Computed values

Crystal & Symmetry & Theory & Energy of mixing ΔE$_{mix}$ (reference states: BaTe and BaS, both in space group Fm$\bar{3}$m) [meV/atom] \\
\hline
Ba$_{2}$TeS & No. 123 & RPA@r²SCAN & 95.15 \\